{"compound": "aqueous cleavage of the Ti-N bond of Ti(OOH)(OH)2-NHTi(OH)3 (a cluster model of titanium nitride in peroxide) by HF with H3O⁺", "system": "microsolvated by 3 additional H2O, c(preassociated etchant) = 1 mol/L, entering ligand first adds to the metal center", "method": "r2SCAN-D4/SMD//B3LYP-D4", "remark": "this method missed its lab check; the change with temperature is unreliable; rough, as its top isn't a saddle; the metal has fewer neighbors than in many solids, so may react far more easily than its film; the metal may hold too few waters; ωB97M-V's barriers on metals are below measured ones; forms with a further bridge, which can be much lower, were left out", "log10 of the Eyring rate per bond in s⁻¹ (80 °C, 1 mol/L of preassociated etchant)": 9.8}
{"compound": "4H-SiC", "space_group": "P63mc", "system": "Ru on Si's site, 4H polytype, hexagonal (h) Si site, neutral, 1e20 defects/cm³", "method": "r2SCAN + T-matrix and Boltzmann transport", "remark": "this method missed its lab check", "mean phonon-defect scattering rate from the mass change alone (2 THz) [ns⁻¹]": 0.59, "mean phonon-defect scattering rate from the mass change alone (3 THz) [ns⁻¹]": 4.2, "mean phonon-defect scattering rate from the mass change alone (4 THz) [ns⁻¹]": 24, "mean phonon-defect scattering rate from the mass change alone (6 THz) [ns⁻¹]": 360, "mean phonon-defect scattering rate from the mass change alone (8 THz) [ns⁻¹]": 90, "mean phonon-defect scattering rate from the mass change alone (12 THz) [ns⁻¹]": 63}
{"compound": "bare Mo(110) surface", "system": "Mo atom (in C12H11Mo; bonded to H and 9 C, and to 3 Mo of the surface) of reacted Mo(C6H6)2 (split into C12H11Mo (on Mo) and H (on Mo)), adsorbate coverage of 0.89 per nm²", "method": "r2SCAN+rVV10", "remark": "other products may be lower", "bond length Mo-H [Å]": 1.82, "shortest bond length Mo-C [Å]": 2.20, "longest bond length Mo-C [Å]": 2.47, "shortest bond length Mo-Mo (to the surface) [Å]": 2.81, "longest bond length Mo-Mo (to the surface) [Å]": 3.07, "height above the adsorbate-free surface's top heavy atom [Å]": 2.5}
{"compound": "vapor-phase elimination of atomic O from TeO₂Cl to give TeOCl", "method": "PBE0-D3(BJ)//ωB97X-D3(BJ)", "remark": "not checked against measurements", "bond dissociation energy at 0 K [eV]": 2.31}
{"compound": "a-InGaZnO (In:Ga:Zn = 1:3:2)", "system": "Zn atom (bonded to 4 O; 3.36 Å from the defect) at interstitial H (charge -1; as H on metal; nearest metals Zn at 1.7 Å, Zn at 2.1 Å, Ga at 2.5 Å, In at 3.2 Å and Zn at 3.4 Å)", "method": "DFT-r2SCAN", "remark": "not checked against measurements; a learned potential made the glass; usually not the lowest form at this charge; without the cell's charged background, about 0.2 eV higher per unit of positive charge; with the core hole its sign may differ", "initial-state Zn 1s binding-energy shift (relative to its element's mean in the defect-free film) [eV]": 0.27, "initial-state Zn 1s binding-energy shift (relative to the same atom without the defect) [eV]": -0.10}
{"compound": "an isolated pair of neutral Zn and Sr atoms", "system": "lowest electronic state found, relative to the separate atoms", "method": "scalar-relativistic ωB97M-V", "remark": "not checked against measurements", "interaction energy (1.2 Å apart) [eV]": 57.11, "interaction energy (1.3 Å apart) [eV]": 39.09, "interaction energy (1.4 Å apart) [eV]": 27.29, "interaction energy (1.5 Å apart) [eV]": 19.50, "interaction energy (1.6 Å apart) [eV]": 14.31, "interaction energy (1.8 Å apart) [eV]": 8.335}
{"compound": "pristine W(110)", "system": "MoCl5 adsorbed on a full inhibitor layer of trimethylamine (bound by NMe3 → C3H8N* + ½ H2; 3.4 per nm²), less one molecule per cell,, slab cell with a surface area of 1.48 nm²", "method": "r2SCAN+rVV10", "remark": "not checked against measurements", "molecular adsorption energy (negative if bound) [eV]": -4.70}
{"compound": "gas-phase abstraction Pt(MeCp)(CH3)3 + Cl → Pt(cyclo[C(CH2)CHCHCHCH])(CH3)3 + HCl", "method": "ωB97X-D3(BJ)", "reaction entropy at 298 K and 1 bar [J/(mol K)]": 17.6, "zero-point contribution to the reaction enthalpy [kJ/mol]": -17.6}
{"compound": "clean Ge(001)-2×1", "system": "reaction BH3(g) → BH2* + H* (dissociative adsorption; BH2 goes to the Sn atom and H to the Ge atom) at the two atoms of one dimer (bare Ge and bare Sn), 2.56 nm² cell", "method": "r2SCAN+rVV10", "remark": "not checked against measurements; the adsorbed state is at another site", "adsorption energy before reaction (negative if bound) [eV]": -1.48}
{"compound": "wurtzite GaN with 4.17% Mg and 4.17% Si on the cation sublattice", "system": "zero pressure, single Ga₄₄Mg₂Si₂N₄₈ SQS realization, uniform (no nucleation or domain walls) switching through the layered hexagonal structure", "method": "DFT-PBEsol", "remark": "the same calculation in r2SCAN+rVV10 missed its lab check; real films switch at far lower fields", "intrinsic coercive field from the path's steepest slope (forward) [MV/cm]": 40.4, "intrinsic coercive field from the path's steepest slope (backward) [MV/cm]": 40.9}
{"compound": "isolated neutral P–Sc diatomic system", "system": "vs. Ecm, classical scattering on the repulsive part of V(r), lowest state found", "method": "scalar-relativistic LDA", "remark": "not checked against measurements", "momentum-transfer cross section (at 100 eV) [Å²]": 3.20, "momentum-transfer cross section (at 300 eV) [Å²]": 1.88, "momentum-transfer cross section (at 1000 eV) [Å²]": 0.834, "momentum-transfer cross section (at 3000 eV) [Å²]": 0.367}
{"compound": "SiO₂ (amorphous, dried, strained exposed Si, 1.4 free OH/nm²)", "system": "reaction O-H* + SnCl4 → O-SnCl3* + HCl, lateral cell area 1.45 nm², under 10 Pa of gas", "method": "transition-state theory on r2SCAN+rVV10", "remark": "this method missed its lab check on sticking probabilities; one patch of a glass that a learned potential made; the slab has a lower form; with estimated vibrations", "log10 of the net rate per site in s⁻¹, ignoring competing reactions (150 °C)": -2.3, "log10 of the net rate per site in s⁻¹, ignoring competing reactions (250 °C)": -1.9, "log10 of the net rate per site in s⁻¹, ignoring competing reactions (350 °C)": -1.5, "log10 of the net rate per site in s⁻¹, ignoring competing reactions (450 °C)": -1.2}
{"compound": "N-for-O substitution in a freestanding monolayer of SnO", "method": "rev-vdW-DF2", "remark": "such values missed their lab check", "transition level above valence band (+1/0) [eV]": -0.06, "transition level below conduction band (+1/0) [eV]": 3.10, "transition level relative to the vacuum level (+1/0) [eV]": -5.64, "transition level above valence band (0/-1) [eV]": 1.02, "transition level below conduction band (0/-1) [eV]": 2.02, "transition level relative to the vacuum level (0/-1) [eV]": -4.56}
{"compound": "dissociation of adsorbed SiClF₂ into adsorbed SiF₂ and Cl on the Co/Si-terminated CoSi₂(110) surface", "method": "RPBE//rev-vdW-DF2", "remark": "the saddle has no imaginary mode on a rigid slab", "activation barrier from the adsorbed reactant [eV]": 0.23}
{"compound": "SiCl* decomposition to Cl* and Si* over the silicon-terminated (111) facet of C54 TiSi₂", "method": "harmonic transition-state theory on RPBE//rev-vdW-DF2", "log10 of the forward rate constant in s⁻¹ (200 °C)": 7.6, "log10 of the forward rate constant in s⁻¹ (300 °C)": 8.5, "log10 of the forward rate constant in s⁻¹ (400 °C)": 9.2}
{"compound": "ZrIrSn", "space_group": "P-62m", "system": "r2SCAN structure", "method": "DFT-HSE06", "mean Fermi velocity [×10⁵ m/s]": 7.68}